Calculated properties

When La$_3$SnO [Pm$\bar{3}$m] (+1.6% biaxial strain parallel to (001)) is calculated with DFT-LDA, the mean density of states in a window of roughly ±0.2 eV centred on E$_F$ is 0.931 states/eV per atom, the total energy per atom referenced to zero strain is 5.961 meV atom⁻¹ and the ⟨σ$_∥$⟩ (tension positive) is 2.204 GPa. We ran DFT (PBEsol) on WMoSn [I4/mmm] (-1% biaxial strain parallel to (001)) (remark: without LO-TO splitting) and found that its maximum zone-center phonon frequency (no LO-TO splitting) is 256 cm⁻¹. When SnPbS$_2$ [Pm] is calculated with CAM-B3LYP, the theoretical smallest direct gap is 3.966 eV. We ran HSE06 hybrid DFT on Zn4SSeTe2 [Cm] (-1.5% uniaxial strain along [010]) and found that its longest Te bond length in the first coordination shell is 2.663 Å and its mean lateral strain ε$_{lat}$ is 0.407 %.